DFT results

With rev-vdW-DF2, we obtain for an ordered monolayer of the carboxylic acid C7HF5O2 (R-COOH → RCOO* + ½ H2, R = pentafluorophenyl) on bare Cu(111) substrate (packing density 3.04 molecules/nm², 1 per supercell) (remark: this kind of calculation missed its lab check; such tilts were far too large) a chain tilt angle from the surface normal of 48 degrees.